crystal & space group & system & method & result \\
\hline
intermetallic YSc$_{2}$Al$_{2}$ & No. 63 & - & DFT-r2SCAN & unscreened Drude plasma frequency ħω_p 2.75 eV; smallest principal Drude plasma energy ħω_p 1.93 eV; energy of the lowest-lying plasmon 13.58 eV; −ε$_{1}$/ε$_{2}$ at 633 nm 0.01; solar absorptivity of the opaque material 43 %; T$_{vis}$ of a 10 nm film 20 % \\
CaCl2 & Pbca & - & DFT-r2SCAN & m$_{e}$* 2.30 m0 \\
InTe & R-3m & - & r2SCAN+rVV10 & indium electric field gradient (V$_{zz}$) -11.8 ×10²¹ V/m²; electric field gradient asymmetry η at the indium nucleus 0.00; magnitude of e²qQ/h at the In site 221 MHz; highest In NQR frequency 36.8 MHz; tellurium electric field gradient (V$_{zz}$) -12.6 ×10²¹ V/m²; electric field gradient asymmetry η at the tellurium nucleus 0.00 \\
manganese rhodium gallium germanide (Mn$_{2}$Rh$_{4}$GaGe) & No. 166 & - & DFT-r2SCAN & bulk elastic modulus 205 GPa \\
Cs2 S2 Si1 Te1 & No. 12 & - & r2SCAN+rVV10 & normalized first moment of the occupied Te 5p projected density of states about the VBM -0.90 eV; S 3p orbital occupancy per atom 4.8; normalized first moment of the occupied S 3p projected density of states about the VBM -2.37 eV \\
indium ruthenium oxide (InRuO$_{4}$) & No. 13 & - & DFT-r2SCAN & separation of the two highest valence bands in the VBM spin channel 0.15 eV \\
yttrium ruthenium iridium silicide (Y$_{2}$RuIr$_{3}$Si$_{4}$) & No. 115 & ruthenium-99 Mössbauer spectra & DFT-r2SCAN & Ru Mössbauer isomer shift with respect to ruthenium metal -0.31 mm/s; Ru quadrupole interaction eQV_zz 0.61 mm/s; ruthenium electric field gradient (V$_{zz}$) 7.86 ×10²¹ V/m²; electric field gradient asymmetry η at the ruthenium nucleus 0.00 \\
bismuth copper oxide (BiCu$_{6}$O$_{8}$) & No. 225 & - & r2SCAN+U & mean atomic volume 13.5 Å^3/atom \\
Ca2 Cl2 O10 Pt1 Te4 & No. 2 & - & DFT-r2SCAN & energy above hull (E$_{hull}$) 15 meV per atom; E$_{coh}$ 4.19 eV per atom; ρ 5.16 g/cc; E$_{form}$ (SOC) -1.549 eV per atom \\
Mn1 O8 P2 Zn2 & No. 2 & - & r2SCAN+U & magnitude of e²qQ/h at the Mn site 107 MHz; highest Mn NQR frequency 31.3 MHz; phosphorus electric field gradient (V$_{zz}$) -1.45 ×10²¹ V/m²; electric field gradient asymmetry η at the phosphorus nucleus 0.51 \\
intermetallic CaLa$_{9}$Sn$_{2}$ & No. 123 & - & DFT-r2SCAN & elastic tensor component C$_{11}$ 47.3 GPa; elastic tensor component C$_{12}$ 24.9 GPa; elastic tensor component C$_{13}$ 22.1 GPa; elastic tensor component C$_{33}$ 49.6 GPa; elastic tensor component C$_{44}$ 20.4 GPa; elastic tensor component C$_{66}$ 27.5 GPa \\
rhodium sulfide (Rh$_{3}$S$_{8}$) & No. 148 & - & DFT-r2SCAN & formation energy from the elements -0.49 eV per atom \\
intermetallic YAg$_{3}$ & No. 223 & - & DFT-r2SCAN & mean atomic volume 20.0 Å^3/atom \\
intermetallic HfRh$_{3}$Al$_{2}$ & No. 123 & - & DFT-r2SCAN & shear modulus 96.2 GPa; tensile modulus 250 GPa; Poisson's ratio ν 0.30; ρ 10.3 g/cc; K 205 GPa; elastic anisotropy (universal index) 0.22 \\
F7 Ge1 Rb3 & No. 166 & - & DFT-r2SCAN & electron effective mass in the ab plane 0.58 m0; electron effective mass m$_{e}$* along the c direction 0.59 m0 \\
Ba1 O3 Si1 & No. 19 & - & GW (G₀W₀@r2SCAN) & calculated E$_{gap}$ 7.58 eV \\